With r²SCAN+rVV10, we obtain for HBr/TiO2(110) (rutile, 7.8 molecules nm⁻² adsorbed on the clean surface) (surface unit cell of 1.15 nm²) (remark: a rebuilt layer, which a real surface needn't reach; sensitive to the slab's thickness) a mean Bader charge after the modification (surface Ti bonded to 1 Br of the added atoms) of 2.30 e.